Task: estimate the r²SCAN+rVV10 shifted to the HSE06 gap result for AgBr12Pb5 (C2/m, No. 12).
Answer: computed absorption onset energy minus bandgap 0.00 eV, lowest photon energy with direct absorption coefficient α_dir ≥ 10 μm⁻¹ 4.30 eV, direct-transition absorption coefficient α(589 nm) 3.2 per μm and ideal solar cell efficiency η (thickness L = 0.5 μm, direct absorption) 27.8 %

Task: estimate the r²SCAN+rVV10 shifted to the HSE06 gap result for As2CrKOSe6 (C2, No. 5).
Answer: computed absorption onset energy minus bandgap 0.12 eV, lowest photon energy with direct absorption coefficient α_dir ≥ 10 μm⁻¹ 2.40 eV, direct-transition absorption coefficient α(589 nm) 1.9 per μm and ideal solar cell efficiency η (thickness L = 0.5 μm, direct absorption) 20.5 %

Q: What does r²SCAN shifted to the HSE06 gap give for Ba2CaCu2HgO6 (P4/mmm)?
A: The computed absorption onset energy minus bandgap is 0.91 eV, the lowest photon energy with direct absorption coefficient α_dir ≥ 10 μm⁻¹ is 2.43 eV, the direct-transition absorption coefficient α(589 nm) is 0.00 per μm and the ideal solar cell efficiency η (thickness L = 0.5 μm, direct absorption) is 7.9 %.

Task: estimate the r²SCAN shifted to the HSE06 gap + spin-orbit coupling result for Br8K3Tl5 (R-3m, No. 166).
Answer: computed absorption onset energy minus bandgap 0.12 eV, lowest photon energy with direct absorption coefficient α_dir ≥ 10 μm⁻¹ 3.98 eV, direct-transition absorption coefficient α(589 nm) 0.00 per μm and ideal solar cell efficiency η (thickness L = 0.5 μm, direct absorption) 6.5 %

Q: What does r²SCAN shifted to the HSE06 gap give for KRhS3V (P2_1/m, No. 11)?
A: The computed absorption onset energy minus bandgap is 0.07 eV, the lowest photon energy with direct absorption coefficient α_dir ≥ 10 μm⁻¹ is 1.46 eV and the ideal solar cell efficiency η (thickness L = 0.5 μm, direct absorption) is 27.7 %.

Q: What does r²SCAN+U shifted to the HSE06 gap give for CdF6Mo (R-3, No. 148)?
A: The computed absorption onset energy minus bandgap is 2.58 eV, the lowest photon energy with direct absorption coefficient α_dir ≥ 10 μm⁻¹ is 5.65 eV, the direct-transition absorption coefficient α(589 nm) is 0.00 per μm and the ideal solar cell efficiency η (thickness L = 0.5 μm, direct absorption) is 1.8 %.

Q: What does r²SCAN shifted to the HSE06 gap + spin-orbit coupling give for KYTe2 (R-3m)?
A: The computed absorption onset energy minus bandgap is 1.04 eV, the lowest photon energy with direct absorption coefficient α_dir ≥ 10 μm⁻¹ is 2.88 eV, the direct-transition absorption coefficient α(589 nm) is 0.00 per μm and the ideal solar cell efficiency η (thickness L = 0.5 μm, direct absorption) is 4.4 %.

Task: estimate the r²SCAN shifted to the HSE06 gap result for AsCuGa2S2 (I-4m2, No. 119).
Answer: computed absorption onset energy minus bandgap 0.02 eV, lowest photon energy with direct absorption coefficient α_dir ≥ 10 μm⁻¹ 2.38 eV, direct-transition absorption coefficient α(589 nm) 4.6 per μm and ideal solar cell efficiency η (thickness L = 0.5 μm, direct absorption) 31.5 %

Q: What does r²SCAN+rVV10 shifted to the HSE06 gap give for RbTlGeI4 (I4mm)?
A: The computed absorption onset energy minus bandgap is 0.01 eV, the lowest photon energy with direct absorption coefficient α_dir ≥ 10 μm⁻¹ is 1.71 eV, the direct-transition absorption coefficient α(589 nm) is 15 per μm and the ideal solar cell efficiency η (thickness L = 0.5 μm, direct absorption) is 33.0 %.

Task: estimate the r²SCAN shifted to the HSE06 gap + spin-orbit coupling result for BiLiOS (Pca2_1, No. 29).
Answer: computed absorption onset energy minus bandgap 0.04 eV, lowest photon energy with direct absorption coefficient α_dir ≥ 10 μm⁻¹ 0.94 eV and ideal solar cell efficiency η (thickness L = 0.5 μm, direct absorption) 24.9 %

Q: What does r²SCAN+rVV10 shifted to the HSE06 gap give for AlSiTe (R-3m, No. 166)?
A: The computed absorption onset energy minus bandgap is 1.19 eV, the lowest photon energy with direct absorption coefficient α_dir ≥ 10 μm⁻¹ is 3.04 eV, the direct-transition absorption coefficient α(589 nm) is 0.00 per μm and the ideal solar cell efficiency η (thickness L = 0.5 μm, direct absorption) is 4.7 %.

Task: estimate the r²SCAN+U shifted to the HSE06 gap result for Ca2NiO6Rh (C2/m, No. 12).
Answer: computed absorption onset energy minus bandgap 0.00 eV, lowest photon energy with direct absorption coefficient α_dir ≥ 10 μm⁻¹ 1.30 eV, direct-transition absorption coefficient α(589 nm) 53 per μm and ideal solar cell efficiency η (thickness L = 0.5 μm, direct absorption) 31.2 %